r2SCAN meta-GGA gives AlBe4Cu [F-43m] a shear modulus G of 118 GPa and an elastic modulus of 272 GPa. r2SCAN+rVV10 predicts that Ca2P2S6 [P21/c] has a shear modulus G of 22 GPa and an elastic modulus of 56 GPa. r2SCAN+rVV10 predicts that Ta2Ag2SrO7 [I4/mmm] has a shear modulus G of 61 GPa and an elastic modulus of 163 GPa. r2SCAN meta-GGA gives W3O8 [Cmmm] a shear modulus G of 143 GPa and an elastic modulus of 368 GPa.